First-principles data

Ta4NbGe3 (I4/mcm) by DFT-r2SCAN -> bulk modulus B 210 GPa
GeSi7 (R-3m) by DFT-r2SCAN -> volumetric mass density 2.73 g/cm³, decomposition energy ΔEd (compound minus competing phases) 4 meV atom⁻¹
Li2Pt3Ge (P4332) by DFT-r2SCAN -> root-mean-square Fermi speed ⟨v_F²⟩^(1/2) 5.08 10⁵ m/s, ħω_p,a 3.72 eV, Drude plasma frequency for E ∥ b 3.72 eV, intraband plasma frequency for c-axis polarisation 3.72 eV
CaV2O5 (Pmmn) by Boltzmann equation in r²SCAN+U -> off-diagonal share of the phonon thermal conductivity at 300 K in an r2SCAN+U BTE calculation 4.69 %, mean fractional linewidth ⟨Γ/ω⟩ at T = 300 K from the r2SCAN+U phonon Boltzmann equation 1.57 %